Computed values

PtSbP (P213), (100) surface | r²SCAN | surface formation energy: 1.1 J/m^2
YGaH2 (Cmcm), (111) surface | r2SCAN+rVV10 | surface formation energy: 1.1 J/m^2
Ge2O6Sn (P321, #150), (30-32) surface plane | r²SCAN | surface formation energy: 1.6 J/m^2
As2Ge3Zn (I-4m2, #119), (105) surface plane | r²SCAN | surface formation energy: 0.8 J/m^2
LaNb7O19 (P321, #150), (10-10) surface plane | r²SCAN | surface formation energy: 1.1 J/m^2
Cu2PaTe3 (Cmcm, #63), (001) surface plane | r2SCAN+rVV10 | surface formation energy: 0.5 J/m^2
Ba2C3FLi (P4/mbm, #127), (201) surface plane | r²SCAN | surface formation energy: 0.7 J/m^2
CoNbSn half-Heusler, (111) surface plane, non-spin-polarized | r²SCAN (remark: may be polar) | surface formation energy: 2.2 J/m^2
wolframite-type iron(III) niobate, (011) surface plane | r2SCAN+U | surface formation energy: 1.1 J/m^2
InSb2Se4Te2Tl3 (P2/m, #10), (103) surface plane | r²SCAN | surface formation energy: 0.2 J/m^2
MoRuGe (F-43m), (100) surface | r2SCAN+rVV10 | surface formation energy: 2.8 J/m^2
BiO5Sc4 (I-4m2, #119), (103) surface plane | r²SCAN | surface formation energy: 0.7 J/m^2
AgC2N3 (silver dicyanamide) (P21/m, #11), (10-2) surface plane | r2SCAN+rVV10 | surface formation energy: 0.2 J/m^2
Cr2Ni2O9Ti2 (P-3c1, #165), (10-14) surface plane | r2SCAN+U | surface formation energy: 1.7 J/m^2
Bi6O12Th (P1, #1), (01-2) surface plane | r²SCAN (remark: may be polar) | surface formation energy: 0.7 J/m^2
As2Cd4GaInS4 (Cm, #8), (100) surface plane | r2SCAN+rVV10 | surface formation energy: 0.6 J/m^2
Ca2Cu3Li2Zn12 (R-3m, #166), (12-32) surface plane | r²SCAN | surface formation energy: 1.2 J/m^2
CsAlO2 (I4/mmm), (101) surface | r²SCAN | surface formation energy: 0.8 J/m^2
BaSb2O6 (barium antimonate) (P-31m, #162), (2-1-12) surface plane | r²SCAN | surface formation energy: 0.9 J/m^2
CrO6SbZr (P-31c, #163), (11-20) surface plane | r2SCAN+U | surface formation energy: 1.6 J/m^2
GeO4Sn (Cmmm, #65), (331) surface plane | r²SCAN | surface formation energy: 1.4 J/m^2
Li5O5Sb (C2/m, #12), (110) surface plane | r²SCAN | surface formation energy: 0.9 J/m^2
As2Fe4Mn5Se5 (C2/m, #12), (100) surface plane | r²SCAN | surface formation energy: 0.4 J/m^2
CdHg4Sr (P-6, #174), (10-10) surface plane | r²SCAN | surface formation energy: 0.5 J/m^2